Formula & Symmetry & Theory & Remark & Surface energy [J/m²] \\
\hline
(001) ZrSn$_{2}$ surface & Fddd, No. 70 & r2SCAN & - & 0.69 \\
(11$\bar{2}$0) TiTa$_{6}$Fe$_{6}$ surface & R$\bar{3}$m, No. 166 & r2SCAN & - & 2.83 \\
(02$\bar{2}$1) GaAl$_{3}$Te$_{5}$ surface & R32, No. 155 & r2SCAN+rVV10 & may be polar & 0.39 \\
(110) HfPd surface & Cmcm, No. 63 & r2SCAN & - & 1.90 \\